DFT results

Mg4RhPd2Ag (R-3m), +3% biaxial strain in the (0001) plane
functional: hybrid DFT (HSE06)
average DOS within approximately ±0.2 eV of the Fermi level: 0.379 states/eV per atom

Cu1 Pt7 (Fm-3m), at p = 10 GPa
functional: hybrid DFT (HSE06)
average DOS within approximately ±0.2 eV of the Fermi level: 0.670 states/eV per atom

TiCo7 (P-6m2)
functional: PBEsol+SOC
remark: doubtful
average DOS within approximately ±0.2 eV of the Fermi level: 1.119 states/eV per atom
largest atomic spin magnetic moment: 1.408 μB
largest single-atom μ_orb (magnitude): 0.065 μB

Cu2 Ge1 Hf2 Sb2 Si1 (P-4m2)
functional: WC
average DOS within approximately ±0.2 eV of the Fermi level: 0.207 states/eV per atom

Co5 Ta4 V1 (P4/mmm)
functional: BEEF-vdW
average DOS within approximately ±0.2 eV of the Fermi level: 1.105 states/eV per atom

Au2 In2 Ni1 Pd3 (Amm2)
functional: DFT (r2SCAN)
average DOS within approximately ±0.2 eV of the Fermi level: 0.322 states/eV per atom

Cr3 Si1 (Pm-3n), under biaxial strain of +3% in the (001) plane, other dimensions fixed
functional: SCAN
average DOS within approximately ±0.2 eV of the Fermi level: 0.687 states/eV per atom
strain energy per atom: 37.44 meV/atom
mean in-plane stress (negative in compression): 17.12 GPa

Al1 Co4 Mn2 Sn1 (R-3m), in the Mn2Co4AlGe lattice
functional: DFT (PBEsol)
average DOS within approximately ±0.2 eV of the Fermi level: 0.367 states/eV per atom
spin polarization near the Fermi level: 92.90 %
G_VRH: 120.7 GPa
VRH Young's modulus: 316.1 GPa
C11: 475.4 GPa
C12: 192.2 GPa